Calculated properties

transition-state theory on r²SCAN+rVV10 with PBEsol's prefactor gives a single O adatom on Rh(110) (remark: this method missed its lab check on barriers; the slab's magnetism may be an artefact) a rate per path of hopping in the second easiest direction (25 °C) of 100 s⁻¹, a rate per path of hopping in the second easiest direction (100 °C) of 16000 s⁻¹, a rate per path of hopping in the second easiest direction (250 °C) of 4.9e+06 s⁻¹ and a rate per path of hopping in the second easiest direction (400 °C) of 1.2e+08 s⁻¹.
transition-state theory on rev-vdW-DF2 with r²SCAN+rVV10's prefactor predicts that a single F adatom on bare NiAl(110) (remark: the same calculation in r2SCAN+rVV10 missed its lab check on barriers) has a rate per path of hopping in the second easiest direction (25 °C) of 3.4e-05 s⁻¹, a rate per path of hopping in the second easiest direction (100 °C) of 0.079 s⁻¹, a rate per path of hopping in the second easiest direction (250 °C) of 550 s⁻¹ and a rate per path of hopping in the second easiest direction (400 °C) of 76000 s⁻¹.
transition-state theory on PBEsol with r²SCAN+rVV10's prefactor predicts that a single Cu adatom on the Mo(211) surface (remark: the same calculation in r2SCAN+rVV10 missed its lab check on barriers) has a rate per path of hopping in the second easiest direction (25 °C) of 4.4e-07 s⁻¹, a rate per path of hopping in the second easiest direction (100 °C) of 0.0027 s⁻¹, a rate per path of hopping in the second easiest direction (250 °C) of 54 s⁻¹ and a rate per path of hopping in the second easiest direction (400 °C) of 13000 s⁻¹.